Computed values

r²SCAN+rVV10 run on vacancy-ordered double perovskite Cs₂TeBr₆ (Fm3̄m, cubic) finished: density = 4.52 g cm⁻³, signed distance to the hull of all other phases (positive above) = -115 meV per atom, atomization energy per atom = 2.69 eV/atom
r2SCAN run on EuYIF4 (P4/nmm) finished: density = 5.20 g cm⁻³, signed distance to the hull of all other phases (positive above) = 72 meV per atom, atomization energy per atom = 5.38 eV/atom
r2SCAN run on NaTaTeO6 (P21) finished: density = 6.48 g cm⁻³, signed distance to the hull of all other phases (positive above) = -13 meV per atom, atomization energy per atom = 5.21 eV/atom
r²SCAN+U run on α-quartz-type FePO4 (P3121) finished: density = 3.02 g cm⁻³, signed distance to the hull of all other phases (positive above) = 16 meV per atom [experiment: density = 3.02 g/cm³ (α, trigonal)]